First-principles data

[r²SCAN] amorphous titanium lead oxide (Pb/(Ti+Pb) = 0.39) (remark: a learned potential made the glass): ε(0) = 27.7
[r²SCAN] amorphous N50Si50 at 3.029 g/cm³ (remark: a learned potential made the glass): ε(0) = 10.8
[r²SCAN] amorphous Si73B19Al8 oxide (remark: a learned potential made the glass): ε(0) = 3.89
[r²SCAN] amorphous tin aluminum indium oxide (Al/(Sn+Al+In) = 0.31, In/(Sn+Al+In) = 0.18) (remark: a learned potential made the glass): ε(0) = 14.2
[r²SCAN] amorphous hafnium yttrium titanium oxide (Y/(Hf+Y+Ti) = 0.19, Ti/(Hf+Y+Ti) = 0.08) (remark: a learned potential made the glass): ε(0) = 20.1
[r²SCAN] amorphous Zn54Ga23In23 oxide (remark: a learned potential made the glass): ε(0) = 12.8
[r²SCAN] a-SiMgON (29.2 at.% Si, 12.5 at.% Mg, 32.6 at.% O and 25.6 at.% N) (remark: a learned potential made the glass): ε(0) = 7.96
[r²SCAN] amorphous aluminum silicon barium oxide (Si/(Al+Si+Ba) = 0.35, Ba/(Al+Si+Ba) = 0.24) (remark: a learned potential made the glass): ε(0) = 8.27
[r²SCAN] amorphous niobium zirconium tellurium oxide (Nb0.11Zr0.1Te0.79O2.055) (remark: a learned potential made the glass): ε(0) = 24.3
[r²SCAN] a-ITZO (Zn:In:Sn = 42:35:23) (remark: a learned potential made the glass): ε(0) = 15.5
[r²SCAN] amorphous tin zinc gallium oxide (Zn/(Sn+Zn+Ga) = 0.38, Ga/(Sn+Zn+Ga) = 0.14) (remark: a learned potential made the glass): ε(0) = 14.0
[r²SCAN] amorphous zinc hafnium magnesium oxide (Hf/(Zn+Hf+Mg) = 0.25, Mg/(Zn+Hf+Mg) = 0.25) (remark: a learned potential made the glass): ε(0) = 14.1
[r²SCAN] amorphous Si76Y24 oxynitride with 54% N (remark: a learned potential made the glass): ε(0) = 10.9
[r²SCAN] amorphous aluminum zirconium titanium oxide (Zr/(Al+Zr+Ti) = 0.3, Ti/(Al+Zr+Ti) = 0.07) (remark: a learned potential made the glass): ε(0) = 13.9
[r²SCAN] a-S-Ge-As (35 at.% Ge and 26 at.% As, balance S) (remark: a learned potential made the glass): ε(0) = 14.7
[r²SCAN] a-YZrON (26.6 at.% Y, 13.7 at.% Zr, 44.8 at.% O and 14.9 at.% N) (remark: a learned potential made the glass): ε(0) = 21.3
[r²SCAN] amorphous Si54Zn29Ge17 oxide (remark: a learned potential made the glass): ε(0) = 5.63
[r²SCAN] amorphous silicon strontium magnesium oxide (Sr/(Si+Sr+Mg) = 0.39, Mg/(Si+Sr+Mg) = 0.09) (remark: a learned potential made the glass): ε(0) = 9.13
[r²SCAN] amorphous tantalum aluminum oxide (Al/(Ta+Al) = 0.35) (remark: a learned potential made the glass): ε(0) = 15.0
[r²SCAN] a-Se-Sb-Si (13 at.% Sb and 11 at.% Si, balance Se) (remark: a learned potential made the glass): ε(0) = 13.7
[r²SCAN] a-SiON (41 at.% Si, 13 at.% O and 46 at.% N) (remark: a learned potential made the glass): ε(0) = 7.36
[r²SCAN] amorphous In50Zn20Ge15Si15 oxide (remark: a learned potential made the glass): ε(0) = 13.0
[r²SCAN] amorphous aluminum barium silicon strontium oxide (Ba/(Al+Ba+Si+Sr) = 0.25, Si/(Al+Ba+Si+Sr) = 0.16, Sr/(Al+Ba+Si+Sr) = 0.05) (remark: a learned potential made the glass): ε(0) = 10.4
[r²SCAN] amorphous zirconium yttrium aluminum oxide (Y/(Zr+Y+Al) = 0.31, Al/(Zr+Y+Al) = 0.19) (remark: a learned potential made the glass): ε(0) = 18.7